MgGe2SnTe5 (P3m1, #156), -0.5% uniaxial strain along [0001]; DFT (LDA); mean density of states in a window of roughly ±0.2 eV centred on EF: 0.595 states/eV per atom
NbZrN2 (P4/mmm); DFT (r2SCAN) (remark: doubtful: the k-mesh, or the interpolation on it, may be too coarse); mean density of states in a window of roughly ±0.2 eV centred on EF: 0.447 states/eV per atom; average band velocity magnitude at EF: 8.160 10⁵ m/s
RuGe (Pm-3m, #221), on the lattice of RuSi; CHGNet 0.3.0 (machine-learned potential); K0: 419 GPa
Ta2PdS6, sheet, +1.5% biaxial strain in its plane; DFT (PBEsol); mean density of states in a window of roughly ±0.2 eV centred on EF: 0.146 states/eV per atom; energy difference ΔE with respect to the unstrained lattice: 4.809 meV atom⁻¹; average in-plane stress (tensile positive): 1.628 N/m
La2YAlO6 (P4/mmm); HSEsol; calculated minimum vertical band gap: 3.233 eV
ZrTiN2 (R-3m, #166); DFT (PBE); mean density of states in a window of roughly ±0.2 eV centred on EF: 0.381 states/eV per atom
Zr2SSe3 (P3m1, #156), on the lattice of Sn2SSe3; PBE+D3(BJ); mean NN distance: 2.660 angstrom; ⟨d⟩ from the Zr site to its 6 NNs: 2.672 angstrom
GaAl2As3 (P3m1, #156), on the lattice of GaAl2P3; DFT (PBE); K0: 109 GPa